UFe₂B₆ [Immm, No. 71]
functional: r²SCAN
density of states within about 0.4 eV of the Fermi level: 0.531 states/eV per atom
spin polarisation near the Fermi level: 32.36 %
largest spin moment on one atom: 1.747 μB

CaSn₂BiSb [P2₁/m, No. 11]
functional: BEEF-vdW
density of states within about 0.4 eV of the Fermi level: 0.449 states/eV per atom

La4BiAsSe2 [P2/m]
functional: OFR2
density of states within about 0.4 eV of the Fermi level: 0.467 states/eV per atom

Co4NiCu2 [R3m]
functional: GGA-PBEsol
density of states within about 0.4 eV of the Fermi level: 1.009 states/eV per atom
spin polarisation near the Fermi level: -62.17 %
largest spin moment on one atom: 1.685 μB